Relaxed structures from a DFT study of the aqueous cleavage of the Si-H bond of SiH-H on an edge of a ten-atom cage cut from silicon and capped with H, as on a (100) face (a cluster model of silicon) by F⁻ with NH4⁺; 3 further explicit waters, its parts already together

They can include metastable forms and fragments. Learned potentials proposed many of the starting structures.

The reactants' complex (1 F, 26 H, 1 N, 3 O and 10 Si atoms, singlet), relaxed in B3LYP-D4 in a continuum of water:
41
pbc="F F F"
Si -1.468 0.015 0.34
Si -0.434 1.979 1.1
Si -0.326 1.939 3.443
Si 0.905 0.066 4.144
Si -0.119 -1.895 3.355
Si -0.215 -1.851 1.01
Si 1.974 -1.723 0.174
Si 2.997 0.251 0.926
Si 1.733 2.093 0.206
Si 3.079 0.22 3.272
H 3.892 -0.942 3.73
F -1.982 0.965 -3.938
N 0.309 -0.15 -3.387
O -2.755 2.916 -2.39
O -3.202 -1.24 -3.326
O -0.922 -2.674 -2.839
H -1.586 0.05 -1.139
H -2.842 -0.082 0.908
H -1.22 3.164 0.643
H 0.325 3.181 3.945
H -1.703 1.884 4.009
H 0.964 0.034 5.634
H -1.495 -2.005 3.916
H 0.656 -3.083 3.81
H -0.865 -3.096 0.502
H 2.753 -2.903 0.645
H 1.962 -1.752 -1.315
H 4.38 0.343 0.375
H 1.652 2.082 -1.283
H 2.394 3.362 0.619
H 3.734 1.461 3.773
H -0.589 0.377 -3.633
H 0.042 -1.113 -3.09
H 0.801 0.325 -2.625
H 0.929 -0.199 -4.201
H -2.06 3.05 -1.729
H -2.429 2.168 -2.961
H -3.712 -1.533 -4.095
H -2.787 -0.371 -3.595
H -0.966 -3.068 -1.955
H -1.805 -2.247 -2.979

The products' complex (1 F, 26 H, 1 N, 3 O and 10 Si atoms, singlet), relaxed in B3LYP-D4 in a continuum of water:
41
pbc="F F F"
Si -2.197 1.591 -3.105
Si -0.012 1.152 -3.839
Si 1.481 2.133 -2.322
Si 1.259 1.219 -0.165
Si -0.963 1.609 0.49
Si -2.515 0.645 -0.98
Si -2.086 -1.655 -1.102
Si 0.185 -1.959 -1.614
Si 0.365 -1.162 -3.819
Si 1.963 -1.041 -0.157
H -3.759 -0.499 2.803
F 3.363 -0.562 0.919
N 0.405 0.195 4.173
O 1.502 -2.15 1.059
O -0.688 -1.897 2.671
O 3.055 0.551 3.331
H -2.436 3.062 -3.054
H -3.183 1.019 -4.066
H 0.186 1.736 -5.2
H 1.237 3.604 -2.261
H 2.879 1.949 -2.81
H 2.096 2.088 0.722
H -1.184 3.085 0.528
H -1.206 1.111 1.871
H -3.903 0.934 -0.511
H -2.435 -2.267 0.215
H -3.01 -2.271 -2.101
H 0.351 -3.448 -1.752
H 1.733 -1.41 -4.365
H -0.587 -1.82 -4.763
H 2.978 -1.435 -1.183
H 1.391 0.342 3.84
H 0.413 -0.048 5.169
H -0.129 1.06 4.046
H -0.05 -0.576 3.622
H 2.137 -2.185 1.792
H 3.191 0.169 2.432
H -1.497 -1.673 2.188
H 0.012 -2.01 1.982
H -3.606 -0.68 2.079
H 3.262 1.493 3.235
